{"compound": "Zr6CoGa2H10", "space_group": "P-62c", "method": "DFT-r2SCAN", "electrons per atom (filled shells, Ga 4p)": 2.3, "band centre from the Fermi level (filled shells, Ga 4p) [eV]": -2.36, "electrons per atom (filled shells, H 1s)": 1.1, "band centre from the Fermi level (filled shells, H 1s) [eV]": -6.55}
{"compound": "Ti2NbCu2Zn5", "space_group": "P4/mbm", "method": "DFT-r2SCAN", "field gradient Vzz (Ti) [×10²¹ V/m²]": 3.56, "field gradient's asymmetry (Ti)": 0.06, "quadrupole coupling size (Ti) [MHz]": 21.3, "highest NQR line (Ti) [MHz]": 4.56, "field gradient Vzz (Nb) [×10²¹ V/m²]": 2.71, "field gradient's asymmetry (Nb)": 0.00}
{"compound": "BaTm2NiO5", "space_group": "Pnma", "method": "r²SCAN+U", "mean Bader charge (Ba) [e]": 1.54, "mean Bader charge (Tm) [e]": 2.16, "mean Bader charge (Ni) [e]": 1.19, "mean Bader charge (O) [e]": -1.41}
{"compound": "Ti2CoGa", "space_group": "P4/mmm", "method": "DFT-r2SCAN", "volume [Å³/atom]": 14.6}
{"compound": "Ga6Al", "space_group": "P4/mmm", "method": "DFT-r2SCAN", "mean Bader basin volume (Ga) [Å³]": 18.8, "mean Bader basin volume (Al) [Å³]": 13.7}
{"compound": "Mo2Co3Si Laves phase", "method": "DFT-r2SCAN", "net magnetic moment [μB/atom]": 0.11}
{"compound": "ordered NaBr0.25Cl0.75O3", "space_group": "R3", "method": "DFT-r2SCAN", "mean electron effective mass [m_e]": 20.00}
{"compound": "SrIr4Sn6", "space_group": "I-42m", "system": "recoil-free γ-ray resonance absorption by iridium-193", "method": "DFT-r2SCAN", "isomer shift against Ir metal (Ir) [mm/s]": -0.78}
{"compound": "pyrite-type platinum diphosphide", "space_group": "Pa-3", "method": "DFT-r2SCAN", "electron density of states mass [m_e]": 1.4, "effective density of conduction states at 300 K [per cm³]": 4.3e+19, "distance to the next conduction band [eV]": 0.00, "hole mass [m_e]": 0.24, "hole density of states mass [m_e]": 1.4, "effective density of valence states at 300 K [per cm³]": 4.1e+19}
{"compound": "Cs2La2ZrSe6", "space_group": "C2/m", "method": "r²SCAN+rVV10", "electrons per atom (filled shells, Se 4p)": 4.8, "band centre from the valence band top (filled shells, Se 4p) [eV]": -1.37}
{"compound": "tantalum diselenide", "space_group": "Fmm2", "method": "r²SCAN+rVV10 shifted to the HSE06 gap", "calculated onset above band gap [eV]": 0.10, "onset of direct absorption at 10 per μm [eV]": 0.69, "direct absorption at 589 nm [per μm]": 9.0, "efficiency of an ideal solar cell 0.5 μm thick by direct absorption [%]": 13.5}
{"compound": "Rb3La2SmS6", "space_group": "C2/m", "method": "r²SCAN+rVV10", "electrons per atom (filled shells, S 3p)": 4.9, "band centre from the valence band top (filled shells, S 3p) [eV]": -1.03}
{"compound": "Ni(N2H4)3(NO3)2", "space_group": "P-3c1", "method": "r²SCAN+rVV10", "distance to the next valence band of its spin [eV]": 0.00}
{"compound": "CsSc(SO4)2", "space_group": "P-3m1", "method": "DFT-r2SCAN", "quadrupole coupling size (Sc) [MHz]": 2.63, "highest NQR line (Sc) [MHz]": 0.564, "field gradient Vzz (S) [×10²¹ V/m²]": -3.23, "field gradient's asymmetry (S)": 0.00, "quadrupole coupling size (S) [MHz]": 5.42, "highest NQR line (S) [MHz]": 2.71}
{"compound": "LaZnPO", "space_group": "R-3m", "method": "DFT-r2SCAN", "distance to the next valence band [eV]": 0.00}
{"compound": "HfZr2Ru3", "space_group": "P4/mmm", "method": "DFT-r2SCAN", "reflectance (450 nm) [%]": 48, "reflectance (550 nm) [%]": 49, "reflectance (633 nm) [%]": 53, "reflectance (650 nm) [%]": 54}